Q: What does AK13 give for Al$_{2}$CS in P-4m2, tetragonal?
A: The computed lowest direct bandgap is 1.926 eV.

Q: What does DSH give for Te$_{2}$Se in P6$_{3}$mc, hexagonal (uniaxial strain ∥ [1-100]: +3%)?
A: The computed lowest direct bandgap is 0.801 eV.

Task: estimate the DFT-HSE06 result for Hf$_{2}$N$_{2}$Se in P6$_{3}$/mmc, hexagonal.
Answer: computed lowest direct bandgap 2.834 eV

Task: estimate the DFT (LDA) result for AsSeCl in C2/m (at 3 GPa).
Answer: computed lowest direct bandgap 1.251 eV

Task: estimate the DFT-r2SCAN result for Cd2Hg2ZnS5 in R3m.
Answer: computed lowest direct bandgap 0.585 eV

Task: estimate the r2SCAN+D4 result for CaCu$_{2}$SiS$_{4}$ in I-42m, tetragonal.
Answer: computed lowest direct bandgap 2.289 eV

Q: What does DFT-HSE06 give for TlLaHgBr$_{6}$ in P312, trigonal (1 GPa)?
A: The computed lowest direct bandgap is 2.913 eV.

Task: estimate the DFT-HSE06 result for InAl$_{2}$NAs$_{2}$ in Imm2, orthorhombic.
Answer: computed lowest direct bandgap 0.849 eV

Q: What does HISS give for In$_{4}$AlPSb$_{4}$ in R3m, rhombohedral (remark: doubtful)?
A: The computed lowest direct bandgap is 0.358 eV.

Q: What does B3LYP give for ZnCdTe2 in Pmc21?
A: The computed lowest direct bandgap is 2.077 eV.

Task: estimate the HSE06+D3(BJ) result for BiTeI in C2/m.
Answer: computed lowest direct bandgap 1.522 eV
When BiTeI (P-3m1) is measured, the band gap is 0.38 eV.

Q: What does evGW0@PBEsol give for Si$_{2}$N$_{2}$O in Cmc2$_{1}$, orthorhombic (+1.6% biaxial strain in (100), no Poisson relaxation)?
A: The computed lowest direct bandgap is 6.995 eV.

Task: estimate the DFT-r2SCAN result for Al$_{2}$In$_{3}$N$_{5}$ in Imm2, orthorhombic.
Answer: computed lowest direct bandgap 1.106 eV
When Al0.40In0.60N (alloy, P63mc) is measured, the optical gap is 2.3 eV (film, 298 K, apparent gap, high residual carrier concentration, optical transmittance).

Task: estimate the DFT-HSE06 result for Si4Ge3Sn in Cm (-1% biaxial strain in the (001) plane) (remark: doubtful).
Answer: computed lowest direct bandgap 0.892 eV

Task: estimate the DFT-HSE06 result for ε-Bi2O3 in Pccn (-1.5% biaxial strain in the (100) plane).
Answer: computed lowest direct bandgap 3.095 eV, total energy per atom referenced to zero strain 2.313 meV atom⁻¹ and mean in-plane stress σ$_{∥}$ (positive = tensile) -1.323 GPa
As measured, unstrained Bi2O3 (β, tetragonal, P-421c) has a band gap of 2.58 eV.

Task: estimate the DFT-HSE06 result for Na$_{2}$Se in Fdd2, orthorhombic.
Answer: computed lowest direct bandgap 2.550 eV

Q: What does TASK give for MgGaTlSe2Te2 in C2 (+4.5% shear strain between [001] and [010])?
A: The computed lowest direct bandgap is 1.300 eV.

Q: What does HSE06+D3(BJ) give for HfZrSnS$_{6}$ in Cm, monoclinic (biaxial ε$_{∥}$ = +1%, (001) plane)?
A: The computed lowest direct bandgap is 1.813 eV, the total energy per atom referenced to zero strain is 2.235 meV atom⁻¹ and the mean in-plane stress σ$_{∥}$ (positive = tensile) is 1.638 GPa.

Q: What does r2SCAN+D3(BJ) give for HgZn$_{2}$Te$_{3}$ in C2, monoclinic?
A: The computed lowest direct bandgap is 1.124 eV.

Q: What does HISS give for Sc$_{2}$ZnGeN$_{4}$ in I-4, tetragonal (biaxial ε$_{∥}$ = +0.8%, (110) plane)?
A: The computed lowest direct bandgap is 4.697 eV.

Q: What does B3LYP give for Hf$_{3}$ZrO$_{8}$ in P2/m, monoclinic?
A: The computed lowest direct bandgap is 5.761 eV.

Q: What does revPBE0 give for MgLu2GeO6 in R3 (+2.4% biaxial strain in the (0001) plane)?
A: The computed lowest direct bandgap is 6.358 eV.

Q: What does DFT-PBEsol give for Zn2OS in I-42d?
A: The computed lowest direct bandgap is 1.180 eV.

Q: What does QSGW give for CaZrH$_{6}$ in Fm-3m, cubic?
A: The computed lowest direct bandgap is 6.497 eV.

Q: What does M05 give for RbGeP in R3m?
A: The computed lowest direct bandgap is 2.099 eV.

Task: estimate the DD-r2SCANH+SOC result for Ba$_{3}$Sc$_{4}$O$_{9}$ in R-3, rhombohedral.
Answer: computed lowest direct bandgap 6.182 eV

Task: estimate the evGW0@r2SCAN result for AgZnInSe3 in Cm.
Answer: computed lowest direct bandgap 0.804 eV

Task: estimate the HLE17 result for MgCdZn$_{3}$S$_{5}$ in R3m, rhombohedral (biaxial ε$_{∥}$ = +2%, (0001) plane).
Answer: computed lowest direct bandgap 2.789 eV

Q: What does M08-HX give for BeCd$_{3}$S$_{4}$ in P-43m, cubic (biaxial ε$_{∥}$ = +1%, (001) plane)?
A: The computed lowest direct bandgap is 4.812 eV.

Task: estimate the r2SCANh result for Mg2Si in Fm-3m.
Answer: computed lowest direct bandgap 2.908 eV
In experiments on it, the smallest direct gap is 2.1 eV (fluorite, Γ15 to Γ1 transition, from optical spectra).

Q: What does DFT-r2SCAN give for Rb$_{2}$HfCl$_{2}$I$_{4}$ in C2/m, monoclinic (+1% strain along [100], no Poisson relaxation)?
A: The computed lowest direct bandgap is 2.740 eV.

Q: What does PBEsol+U give for Li$_{2}$BaHfO$_{4}$ in I-42m, tetragonal?
A: The computed lowest direct bandgap is 4.176 eV.